[PBE] GeSiN2O (Cm), neutral Ge vacancy, 30-atom cell: cell spin magnetic moment = 4.001 μ_B
[PBEsol] TiHfPbCaO₆ (No. 6): average high-frequency dielectric constant = 5.539, n_avg (long-wavelength limit, mean over directions) = 2.354
[PBEsol] Ru2FeSi (Fm-3m), (110) surface, 4.2 Å film: magnetic moment = 0.8 Bohr magnetons per atom
[PET-MAD-S 1.6 (machine-learned potential)] 4H-SiC (No. 186), Sb substituting for Si (SbSi) (site 1 of 2), 1 of 16 replaced: energy of substitution = 3.9 eV
[r2SCAN] CdH₂ (No. 225), (111) face, thickness t = 11.7 Å (remark: doubtful: the cells may differ in a second way, such as a distortion that only some of them made, so their differences needn't come from the stated change): work function = 3.8 eV
[PBE] WP, (100) film, about 9 Å thick, with C for the outermost P: theoretical band gap = 0.0 eV
[RPBE] Li₄NH (No. 88): theoretical direct band gap = 2.325 eV
[r²SCAN+SOC] cubic Cu₅Lu, neutral Lu monovacancy (VLu), in the copper-rich limit, using a cell of 24 atoms (remark: doubtful: it includes the strain energy of another functional's geometry): energy of formation = 2.4 eV
[PBEsol] WNb₃Te₆S₂, two-dimensional crystal: electronic DOS in a window of about ±0.4 eV centered on the Fermi energy = 0.666 states/eV per atom, mixing enthalpy ΔH_mix with respect to W₂Te₃S and Nb₂Te₃S in the same 2D structure = -1.247 meV per atom
[r2SCAN] CoRuGeSi (No. 4) (remark: doubtful: it includes the strain energy of another functional's geometry): enthalpy of formation = -0.3 eV atom⁻¹
[r2SCAN] Si5CGe4 (R3m), (11-20) surface, 3.8 Å film: electron affinity (EA) = 4.6 eV
[EAM (force field)] face-centered cubic Pd, (111) face, thickness t = 13.7 Å: surface energy γ = 1.2 J/m²; vs measured: Pd (fcc, Fm-3m): mean surface energy 2.1 J/m²
[r2SCAN] ordered Ge₀.₅Si₀.₅O₂ (No. 5): theoretical band gap = 5.0 eV
[PBEsol] Ni2GeSi (P21/m), (010) surface, 6.8 Å film: theoretical band gap = 0.0 eV
[PBEsol] Ni₅Ba₂Ge₄ (No. 12), (100) face, thickness t = 5.4 Å: mean nearest-neighbour distance = 2.458 Å, height difference between the highest and lowest nuclei in the film = 3.710 Å, minimum interatomic distance = 2.299 Å
[PBEsol] GeSi₂ (No. 156): lattice constant a = 3.898 Å, cell parameter along the c axis = 19.03 Å
[r²SCAN+rVV10] WTaSe₄ (No. 164), Cl substituting for Se (ClSe) (site 4 of 4), 1 of 24 replaced (remark: doubtful: it includes the strain energy of another functional's geometry): energy of substitution = -1.0 eV
[LDA] Tl₂Pt (No. 140), neutral H in an interstitial position (Hᵢ), in the thallium-rich limit, using a cell of 24 atoms (remark: doubtful: it includes the strain energy of another functional's geometry): energy of formation = 0.0 eV
[GW (G0W0@PBE)] B3 AlAs: theoretical band gap = 1.9 eV; vs measured: band gap 2.2 eV (298 K)
[LDA] VTaC (No. 164), Zr substituting for vanadium (Zr_{V}), 1 of 8 replaced: electronic DOS in a window of about ±0.4 eV centered on the Fermi energy = 0.531 states/eV per atom
[r2SCAN] GaSe, neutral Se monovacancy (VSe) in a sheet, 36 atoms/cell: VBM depth below vacuum = 5.6 eV
[MACE-MPA-0 (machine-learned potential)] VTa (No. 65), (100) face, thickness t = 6.4 Å: surface energy γ = 2.5 J/m²
[PBEsol] beta-PtI2 (P21/c), (010) surface, 12.8 Å film: VBM depth below vacuum = 5.5 eV
[PBE] Nb₂C (No. 164), vanadium substituting for Nb, 1 of 18 replaced: energy of substitution = 0.4 eV
[PBE] ordered Ge₁.₅Si₁.₅N₄ (No. 9), vanadium substituting for Ge (site 2 of 3), 1 of 6 replaced: energy of substitution = -0.8 eV
[PET-MAD-S 1.6 (machine-learned potential)] NiCoRuGe₆ (No. 156), (112̄0) face, thickness t = 6.1 Å: surface energy γ = 1.0 J/m²
[PBEsol] rutile WO₂, (100) face, thickness t = 7.4 Å: theoretical band gap = 0.0 eV
[r2SCAN] Ba3Sr (Fm-3m): bulk elastic modulus = 9 GPa
[BLYP] Sr7Ca (Fm-3m) (remark: doubtful: it includes the strain energy of another functional's geometry): ΔH_mix from the Fm3̄m end members Sr and Ca = 8.960 meV per atom
[PBE0@PBE] theta-Al₂O₃, (110) face, thickness t = 11.4 Å: theoretical band gap = 5.8 eV; vs measured: bulk Al2O3 (θ, C2/m): band gap 7.4 eV
[LDA] MoTi₂Hf₃N₆ (No. 189): enthalpy of formation = -1.9 eV atom⁻¹
[HSE06] PbSe, slab model of the (001) surface, ca. 9 Å thick, outermost lead exchanged for barium: VBM depth below vacuum = 4.1 eV